First-principles data

| crystal | symmetry | system | functional | remark | net moment [μB per atom] | experimental value |
|---|---|---|---|---|---|---|
| spinel MgO₄V₂ | - | - | MS-B86bl | not the ground state | 0.57 | - |
| SrCaIr2Fe2Ge4 | C222 | - | PBEsol | doubtful: it relaxed to a cell whose proportions differ from the given one's by over 8% | 0.15 | - |
| Rh2Co3Ni | C2/m | +2% uniaxial strain along [001] | HSE06 | - | 1.55 | - |
| CdFe₂Y₃ | No. 123 | using the Y₃Fe₂Zn cell parameters | r²SCAN | doubtful: it relaxed to a cell whose proportions differ from the given one's by over 8% | 0.59 | - |
| Rb4RhO4 | C2/m | - | r²SCAN | - | 0.33 | - |
| MnW₃ | No. 65 | - | HSE03 | - | 0.82 | - |
| La6MnZnN2 | I4/mmm | -2.4% biaxial strain in the (110) plane | r²SCAN | - | 0.25 | - |
| Ruddlesden-Popper Fe₂O₆Sr₃ | No. 139 | +4.5% shear deformation between [001] and [110] | HSE06 | not the ground state | 0.91 | - |
| Co₄Cu₂Ni₃Pt₃ | No. 139 | - | mTASK | - | 0.97 | - |
| AlCl₆Os | No. 166 | - | PBEsol+SOC | not the ground state | 0.00 | - |
| dimanganese nitride | No. 58 | - | PBEsol | - | 1.16 | - |
| TiRuNiAl | F-43m | on the lattice of TiRuRhAl | PBEsol | - | 0.00 | - |
| Ba₆CoGe₃Ni₂ | No. 8 | - | BEEF-vdW | - | 0.07 | - |
| AlCo₄Ga₅Ir₂ | No. 139 | - | LDA | - | 0.03 | - |
| B₂Mn₂Rh | No. 65 | +4.5% shear deformation between [010] and [001] | PBEsol | - | 0.75 | - |
| As₂Mn | No. 58 | - | HSE06 | doubtful: the cell isn't fully relaxed | 0.99 | - |
| F₆NiSn | No. 148 | at 2.5 gigapascals | PBEsol+SOC | - | 0.25 | - |
| gadolinium fluorosulfide | No. 129 | - | PBEsol+U | - | 2.33 | - |
| Co₄Si | No. 87 | - | LDA | - | 0.82 | - |
| FeTe₄Zn₃ | No. 111 | - | LDA | - | 0.00 | - |
| Cl₄CoCs₂F₂ | No. 139 | - | WC | - | 0.11 | - |
| hexagonal GeMn₃ | - | biaxially strained by +2.4% in the (11-20) plane | LDA | - | 2.10 | unstrained GeMn3 (D0_22, I4/mmm): saturation moment per atom = 0.23 μB (298 K, composition Mn3.4Ge) |
| F₆Li₂MoNa | No. 148 | +1.5% uniaxial strain parallel to [0001] | r²SCAN | - | 0.30 | - |
| SSe₃SnV | No. 8 | using the ZrSnSSe₃ cell parameters | MN15-L | - | 0.17 | - |